Calculated properties

1. cubic GaAuZr (space group F-43m): HSEsol calculated smallest direct gap 0.996 eV
2. rhombohedral Na2SiSeO6 (space group R3), +2.25% biaxial strain in the (11-20) plane, other dimensions held: HSE06 hybrid DFT calculated band gap 4.80 eV